First-principles data

Task: estimate the RPBE+D3 result for ordered InP0.5As0.5 (Pm) (remark: doubtful: the gap is so narrow that the bands may be inverted).
Answer: directional harmonic mean hole mass ⟨1/mh*⟩⁻¹ 0.059 m0

Q: What does PBEsol+D3(BJ) give for NaMg4LaSb4 (P2/m)?
A: The directional harmonic mean hole mass ⟨1/mh*⟩⁻¹ is 0.244 m0.

Task: estimate the DFT (r2SCAN) result for double perovskite MgBa2TeO6 (on the lattice of MgPb2TeO6) (remark: doubtful).
Answer: directional harmonic mean hole mass ⟨1/mh*⟩⁻¹ 1.237 m0

Task: estimate the DFT (PBE) result for γ-Li3AsO4 (Pnma) (remark: doubtful).
Answer: directional harmonic mean hole mass ⟨1/mh*⟩⁻¹ 3.760 m0

Q: What does PBE+U give for Pb3ZrTi2O9 (Cmm2)?
A: The directional harmonic mean hole mass ⟨1/mh*⟩⁻¹ is 0.548 m0.

Task: estimate the DFT (PBEsol) result for MgZnSi2O6 (C2/c).
Answer: directional harmonic mean hole mass ⟨1/mh*⟩⁻¹ 2.474 m0

Q: What does DFT (PBE) give for KCr3O8 (C2/m) (remark: doubtful)?
A: The directional harmonic mean hole mass ⟨1/mh*⟩⁻¹ is 2.540 m0.

Q: What does optB86b-vdW give for ordered PbHf0.5Ti0.5O3 (P4/mmm) (at 9 GPa)?
A: The directional harmonic mean hole mass ⟨1/mh*⟩⁻¹ is 0.423 m0.

Q: What does DFT (LDA) give for CaPbTe2 (P4/mmm) (+1.6% biaxial strain in the (001) plane)?
A: The directional harmonic mean hole mass ⟨1/mh*⟩⁻¹ is 0.153 m0, the E_strained − E_unstrained is 6.009 meV per atom and the mean in-plane normal stress in the tension-positive convention is 1.874 GPa.

Q: What does DFT (r2SCAN) give for NbVO5 (Cm)?
A: The directional harmonic mean hole mass ⟨1/mh*⟩⁻¹ is 2.061 m0.

Q: What does DFT (PBEsol) give for ordered Zr0.5Ti0.5O2 (P21/m) (at 5 GPa) (remark: doubtful)?
A: The directional harmonic mean hole mass ⟨1/mh*⟩⁻¹ is 1.947 m0.

Q: What does mBJ give for Zn2SeTe (P3m1)?
A: The directional harmonic mean hole mass ⟨1/mh*⟩⁻¹ is 0.380 m0.